Computed values

According to ωB97M-V/C-PCM//B3LYP-D4, neutral Ge–Si bond hydrolysis in GeH(SiH3)2–SiH3 (SiGe cluster model) in water (pure water, 3 explicit water molecules added, direct reaction, no adduct formed) (remark: this method missed its lab check) has a ΔG of the reactant complex vs. separated reactants (25 °C) of 27.5 kJ mol⁻¹, a G_rel of the TS (Ge–O formation + Ge–Si scission + 4 H transfers, 25 °C, zero at isolated reactants) of 215.4 kJ mol⁻¹ and a free energy of the product complex with respect to the isolated reactants at 25 °C of 42.2 kJ mol⁻¹.

According to HSE06-D3//r²SCAN+rVV10, SiF4 on the fluorinated β-Ga2O3(010) surface carrying 2.9 terminal and 8.7 bridging F atoms per nm² (molecular adsorbate, areal density 0.73 nm⁻²) (remark: not checked against measurements; the surface is metastable, as it has a lower form) has an adsorbate binding energy Eb (more negative = stronger binding) of -0.61 eV.

At the r²SCAN+rVV10 level, the reaction Al-O + CH3OH → Al-OCH3 + H-O of one molecule with one Al-O bond in amorphous Al2O3 (at one 1.73 Å bond picked for a low transition state, with the attacked Al bonded to 4 O, and the leaving O to 3 Al at angles of 127° and 134° to the bond) (remark: a learned potential made the glass; other bonds change too; includes a lasting rearrangement of the glass) shows a zero-point vibrational energy correction for the pre-reactive complex with respect to the separated molecule and glass of 0.14 eV.

At the PW6B95-D3(BJ)//ωB97X-D3(BJ) level, the gas-phase reaction HfCpCl3 + SiCl(OSiH3)3 → HfCl4 + Si(OSiH3)3(cyclo[CHCHCHCHCH]) (second reactant: a molecular model of a chloride; surface modeled: silica) (remark: not checked against measurements) shows an activation enthalpy ΔH‡ at 298 K for the singlet pathway from isolated reactants of 172.8 kJ mol⁻¹.

At the optB88-vdW//rev-vdW-DF2 level, MoH2 adsorbed on Mo(110) (remark: the same calculation in rev-vdW-DF2 missed its lab check) shows a reaction energy for formation from Mo(s) and H2(g) of -0.19 eV.

At the ωB97M-V//r²SCAN+rVV10 level, the reaction Ga* + F* + Hacac(g) → Ga(acac)* + HF(g) at a top Ga atom (originally bonded to 5 F) on GaF3(01-12) at its fivefold site (2.01 nm² slab cell) (remark: not checked against measurements) shows a reaction energy of the ligand's uptake of -1.33 eV.

At the PBEsol + Boltzmann transport with a constant mean free path level, Re2N (rhenium nitride) [P63/mmc, no. 194] (at the r2SCAN equilibrium geometry) (remark: the same calculation in r2SCAN missed its lab check) shows an ordinary low-field Hall coefficient RH for B ∥ a at 295 K (negative for electrons) of -0.049 ×10⁻¹⁰ m³/C, a low-field ordinary Hall coeff. (295 K, B ∥ c, n-type negative) of -2.03 ×10⁻¹⁰ m³/C and a directionally averaged low-field Hall coefficient R0 at T = 295 K of -0.710 ×10⁻¹⁰ m³/C.

At the r²SCAN-D4//PBE0-D3(BJ) level, the gas-phase reaction Zr(NMe2)3(O2CH) → ZrH(NMe2)3 + CO2 (remark: not checked against measurements; the saddle lies below the separated products) shows an enthalpy of activation at 298 K (one step) of 172.9 kJ mol⁻¹.